First-principles data

| Crystal | System | Theory | Remark | Shift in adsorption energy vs. the clean surface (positive if weaker) [eV] |
|---|---|---|---|---|
| Ir(acac)(CO)2 adsorbed on Ir(111) precovered with 3.7 NH per nm² | 1.61 nm² cell, acac: acetylacetonate | rev-vdW-DF2 | this method missed its lab check on clean surfaces; the layer has a lower arrangement that the search missed; the search may have missed a lower arrangement of the layer | 0.36 |
| CH2 on ruthenium(0001) with a Me-amd precoverage of 3.1 per nm² | 1.59 nm² cell, Me-amd: N,N'-dimethylacetamidinate | r²SCAN+rVV10//rev-vdW-DF2 | the same calculation in rev-vdW-DF2 missed its lab check on clean surfaces; the clean surface's cell may differ in width | 0.28 |
| CH3OH adsorbed on Cl-precovered Mo(110) with 8.9 Cl atoms per nm² | cell cross-section 1.12 nm^2 | rev-vdW-DF2 | this method missed its lab check on clean surfaces; it binds differently on the clean surface | 0.64 |
| COOH adsorbed on Rh(111) precovered with 1.3 acac per nm² | 1.57 nm² cell, acac: acetylacetonate | RPBE//rev-vdW-DF2 | the same calculation in rev-vdW-DF2 missed its lab check on clean surfaces; the clean surface's cell may differ in width | -0.11 |